Simulation summary

| compound | system | method | remark | result |
|---|---|---|---|---|
| Ru (0001), bare | bis(ethylcyclopentadienyl)ruthenium adsorbed on a full inhibitor layer of pentanenitrile (bound by BuCN → C5H8N* + ½ H2; 2.5 per nm²), less one molecule per cell,, 1.57 nm² periodic slab, gas held at 10 Pa | transition-state theory on optB88-vdW//r2SCAN+rVV10 | not checked against measurements; with estimated vibrations | base-10 logarithm of the equilibrium fractional coverage of the intact adsorbate at 250 °C, without reactions -1.7 |
| amorphous TiO2 with 4.1×10¹⁴ OH/cm² | MoCl5 adsorbed on a full inhibitor layer of butylphosphonic acid (bound by BuPO3H2 + OH* → PC4H10O3* + H2O; 3.4 per nm²), 1.46 nm² periodic slab, gas held at 10 Pa | transition-state theory on r2SCAN+rVV10 | not checked against measurements; one patch of a glass that a learned potential made; with estimated vibrations | base-10 logarithm of the equilibrium fractional coverage of the intact adsorbate at 400 °C, without reactions -8.0 |
| amorphous HfO2 with 6.7×10¹⁴ OH/cm² | HfCl4 adsorbed on a full inhibitor layer of methanesulfonic acid (bound by MeSO3H + OH* → CH3SO3* + H2O; 4.2 per nm²), less one molecule per cell,, 1.19 nm² periodic slab, gas held at 10 Pa | transition-state theory on HSE06-D3(BJ)//r2SCAN+rVV10 | not checked against measurements; one patch of a glass that a learned potential made; the reference layer relaxed to a lower form; with estimated vibrations | base-10 logarithm of the equilibrium fractional coverage of the intact adsorbate at 250 °C, without reactions -1.0 |
| amorphous SiO2 with 4.1×10¹⁴ OH/cm² | bis(ethylbenzene)molybdenum adsorbed on a full inhibitor layer of bis(dimethylamino)dimethylsilane (bound by SiMe2(NMe2)2 + H* → SiC4H12N* + C2H7N; 2.1 per nm²), 1.45 nm² periodic slab, gas held at 10 Pa | transition-state theory on optB88-vdW//r2SCAN+rVV10 | not checked against measurements; one patch of a glass that a learned potential made; the slab has a lower form; with estimated vibrations | base-10 logarithm of the equilibrium fractional coverage of the intact adsorbate at 250 °C, without reactions -5.2 |